| Crystal | Method | Remark | Reaction energy with each species adsorbed separately [eV] |
|---|---|---|---|
| the reaction CC(O)CHC(CF)O* → CC(O)CHC(C)O* + F* on Al/Cu-terminated η2-CuAl(001) (axes b < c < a) | r2SCAN+rVV10//rev-vdW-DF2 | not checked against measurements; the surface itself rearranges | -2.06 |
| the reaction AlH(N(CH3)2)* → AlH* + N(CH3)2* on Al/Cu-terminated θ-CuAl2(101) | r2SCAN+rVV10//rev-vdW-DF2 | this method puts whole depositions too far uphill | 0.12 |